Simulation summary

* KO₆PuTi in P-31c: r²SCAN shifted to the HSE06 gap ordinary refractive index at 589 nm 2.37, refractive index at 589 nm for light polarized along c 1.97
* GaSc₄Zn in C2/m: DFT-r2SCAN ρ × λ (worst axis) 153 ×10⁻¹⁶ Ω m²
* Cs2MgNp2S6 in C2/m: r²SCAN+rVV10 VB1–VB2 splitting in the spin channel of the VBM 0.00 eV
* Li₅O₆U in C2/m: DFT-HSE06 theoretical single-spin-channel band gap 3.96 eV